Calculated properties

crystal; space group; case; functional; remark; result
TiCo₆Sn₆(101̄1) surface; No. 191; 4.0 Å film; PBEsol; -; "mean NN distance 2.468 Å; extent of the slab's atomic coordinates along the surface normal 4.138 Å; smallest interatomic separation 2.285 Å"
TlCuZrSe3; Cmcm; (110) surface, 3.7 Å film; HSE06; -; "mean NN distance 2.485 Å; extent of the slab's atomic coordinates along the surface normal 2.230 Å; smallest interatomic separation 2.315 Å"
Cr₄ZnC₂P(112̄0) surface; No. 187; 4.3 Å film; PBEsol; -; "mean NN distance 2.016 Å; extent of the slab's atomic coordinates along the surface normal 3.568 Å; smallest interatomic separation 1.870 Å"
LaRh₆In₅(0 1 0) surface; No. 65; 20.4 Å film; r2SCAN; -; "mean NN distance 2.762 Å; extent of the slab's atomic coordinates along the surface normal 18.69 Å; smallest interatomic separation 2.715 Å"
V₂Se; No. 129; 2D sheet, 3 layers; r²SCAN+D3(BJ); -; "mean NN distance 2.536 Å; thickness d from the bottommost to the topmost atom 25.61 Å; mean interlayer distance 9.493 Å"
ordered Hf₀.₂Zr₀.₄Ti₀.₄N(1 1 0) surface; No. 107; 6.6 Å film; PBEsol; -; "mean NN distance 2.127 Å; extent of the slab's atomic coordinates along the surface normal 4.666 Å; smallest interatomic separation 1.988 Å"
ScMo₅(0 1 0) surface; No. 65; 9.6 Å film; r2SCAN; -; "mean NN distance 2.650 Å; extent of the slab's atomic coordinates along the surface normal 7.698 Å; smallest interatomic separation 2.637 Å"
NbMo2; P-3m1; (10-10) surface, 15.5 Å film; r2SCAN; -; "mean NN distance 2.685 Å; extent of the slab's atomic coordinates along the surface normal 14.10 Å; smallest interatomic separation 2.554 Å"
Cs₂OsCl₅Br(1 0 0) surface; No. 107; 10.9 Å film; r2SCAN; -; "mean NN distance 2.637 Å; extent of the slab's atomic coordinates along the surface normal 10.62 Å; smallest interatomic separation 2.321 Å"
SrLaAgIn; -; thin (110)-oriented layer, about 8 Å thick, with Ga for the outermost In; PBEsol; -; "mean NN distance 3.175 Å; thickness d from the bottommost to the topmost atom 5.864 Å; dNN between a substituted site and the rest of the film 3.159 Å"
SrGaAlSe4; P4/nbm; (101) surface, 9.6 Å film; HSE06; -; "mean NN distance 2.450 Å; extent of the slab's atomic coordinates along the surface normal 8.987 Å; smallest interatomic separation 2.235 Å"
MoNi₂Si₂(1 0 0) surface; No. 127; 6.7 Å film; r2SCAN; -; "mean NN distance 2.354 Å; extent of the slab's atomic coordinates along the surface normal 5.423 Å; smallest interatomic separation 2.256 Å"
CdPbO₃(101̄1) surface; No. 148; 9.3 Å film; HSE06; -; "mean NN distance 2.104 Å; extent of the slab's atomic coordinates along the surface normal 8.790 Å; smallest interatomic separation 2.025 Å"
Hf5Rh4Cu; P4/mmm; (110) surface, 4.6 Å film; r2SCAN; -; "mean NN distance 2.595 Å; extent of the slab's atomic coordinates along the surface normal 2.317 Å; smallest interatomic separation 2.560 Å"
CsCl-type NpAs(1 1 0) surface; -; 7.3 Å film; PBEsol; -; "mean NN distance 2.925 Å; extent of the slab's atomic coordinates along the surface normal 5.193 Å; smallest interatomic separation 2.867 Å"
Heusler TiNi2Ga; Fm-3m; (110) surface, 8.2 Å film; r2SCAN; -; "mean NN distance 2.454 Å; extent of the slab's atomic coordinates along the surface normal 6.297 Å; smallest interatomic separation 2.404 Å"
KBiSSe(112̄0) surface; No. 160; 10.4 Å film; HSE06; -; "mean NN distance 2.761 Å; extent of the slab's atomic coordinates along the surface normal 8.887 Å; smallest interatomic separation 2.519 Å"
CdO(1 1 1) surface; No. 223; 3.6 Å film; HSE06; -; "mean NN distance 2.032 Å; extent of the slab's atomic coordinates along the surface normal 1.808 Å; smallest interatomic separation 2.032 Å"
CdZn₂Te₃(1 0 0) surface; No. 36; 13.1 Å film; HSE06; -; "mean NN distance 2.650 Å; extent of the slab's atomic coordinates along the surface normal 11.63 Å; smallest interatomic separation 2.579 Å"
CaB₂C₂(1 0 0) surface; No. 140; 5.3 Å film; HSE06; -; "mean NN distance 1.647 Å; extent of the slab's atomic coordinates along the surface normal 4.245 Å; smallest interatomic separation 1.408 Å"
TaGe(0 0 1) surface; No. 198; 7.6 Å film; r2SCAN; -; "mean NN distance 2.635 Å; extent of the slab's atomic coordinates along the surface normal 6.334 Å; smallest interatomic separation 2.593 Å"
Mn₃Ru₂CoAs₃(0 1 0) surface; No. 38; 5.5 Å film; r2SCAN; -; "mean NN distance 2.470 Å; extent of the slab's atomic coordinates along the surface normal 4.125 Å; smallest interatomic separation 2.409 Å"
TiW₃(0001) surface; No. 166; 5.5 Å film; r2SCAN; -; "mean NN distance 2.564 Å; extent of the slab's atomic coordinates along the surface normal 4.430 Å; smallest interatomic separation 2.508 Å"
MnCuGa(112̄0) surface; No. 194; 8.2 Å film; r2SCAN; -; "mean NN distance 2.511 Å; extent of the slab's atomic coordinates along the surface normal 6.532 Å; smallest interatomic separation 2.378 Å"
TiNiGa(101̄0) surface; No. 189; 5.8 Å film; r2SCAN; -; "mean NN distance 2.463 Å; extent of the slab's atomic coordinates along the surface normal 4.307 Å; smallest interatomic separation 2.397 Å"
CsZnAs(0 1 0) surface; No. 12; 4.2 Å film; HSE06; -; "mean NN distance 2.774 Å; extent of the slab's atomic coordinates along the surface normal 3.656 Å; smallest interatomic separation 2.407 Å"
orthorhombic CaVO3; Pnma; (100) surface, 5.3 Å film; r2SCAN; -; "mean NN distance 1.908 Å; extent of the slab's atomic coordinates along the surface normal 4.495 Å; smallest interatomic separation 1.740 Å"
TaNb2Al9; C2/m; (110) surface, 10.5 Å film; r2SCAN; -; "mean NN distance 2.659 Å; extent of the slab's atomic coordinates along the surface normal 9.242 Å; smallest interatomic separation 2.604 Å"
Hf₄C₂AsSe(112̄0) surface; No. 187; 5.1 Å film; r2SCAN; -; "mean NN distance 2.330 Å; extent of the slab's atomic coordinates along the surface normal 4.120 Å; smallest interatomic separation 2.169 Å"
ScBiO3; Pnma; (001) surface, 11.1 Å film; HSE06; -; "mean NN distance 2.074 Å; extent of the slab's atomic coordinates along the surface normal 9.940 Å; smallest interatomic separation 1.971 Å"
Sc₃SiTe₂(0 1 0) surface; No. 12; 12.0 Å film; r2SCAN; -; "mean NN distance 2.752 Å; extent of the slab's atomic coordinates along the surface normal 10.42 Å; smallest interatomic separation 2.664 Å"
WTi2VO8; Cmmm; (100) surface, 9.8 Å film; r2SCAN; not the ground state; "mean NN distance 1.882 Å; extent of the slab's atomic coordinates along the surface normal 9.048 Å; smallest interatomic separation 1.782 Å"